Calculated properties

Formula; Space group; Functional; Conduction-band effective mass [m0]
RbTiTe₂; C2/c; r²SCAN+rVV10; 1.60
Ca₅MnSe₆; C2/m; r²SCAN+rVV10; 0.51
Sr2ZnNi2(PO4)4; P1; r²SCAN+U; 9.70
BiSF; P3m1; r²SCAN+rVV10; 0.43
Nd₂NI₃; C2/m; r²SCAN+rVV10; 1.20
Cu[B(OH)₄]Cl; P4/n; r2SCAN; 33.00
RuAsTe; P2₁; r2SCAN; 1.50
K5NaI6; C2/m; r²SCAN+rVV10; 0.34
CsMnCrF₆; P312; r²SCAN+U; 17.00
C₁₂H₂₀CoN₂O₁₂; P1̄; r²SCAN+U+rVV10; 4.20
RaCe2CoS5; I4/mcm; r2SCAN; 3.30
BaSi2; P4332; r2SCAN; 0.78
Ba2In(OH)7; C2/c; r2SCAN; 0.44
Rb₂CeUN₄; P2/m; r2SCAN; 4.30
SrCaCuO2Cl2; I4mm; r2SCAN; 1.20
NaWF₆; C2/m; r²SCAN+U; 24.00
Ba2IClF2; P4mm; r²SCAN+rVV10; 0.52
TlBaPSe₄; P2₁/m; r²SCAN+rVV10; 0.59
Cs₄PbU₃S₁₂; Im3̄m; r²SCAN+rVV10; 5.30
Cd₂VCl₆; R3̄; r²SCAN+U+rVV10; 0.49
InBrF; C2/m; r²SCAN+rVV10; 0.68
C₁₆H₁₀BrF₃N₂O; P1̄; r²SCAN+rVV10; 16.00
MgNbVO₆; P4₂nm; r2SCAN; 2.60
RbBiBe₂F₈; R32; r2SCAN; 3.90
LaN; F-43m; r2SCAN; 0.42
Li₂ZnSiSe₄; I4̄; r2SCAN; 0.72
Pb₂HgO₂Cl₂; C2/m; r²SCAN+rVV10; 0.53
Rb₃K₃MgCl₈; R3̄m; r²SCAN+rVV10; 0.52
MoO(AsF₆)F₃; P2₁/c; r²SCAN+rVV10; 40.00
KLaAg2Sb2; P-3m1; r²SCAN+rVV10; 0.62
Rb2Ca(SeO3)2; R-3m; r2SCAN; 2.30
SrHfSi2O7; P21/c; r2SCAN; 0.49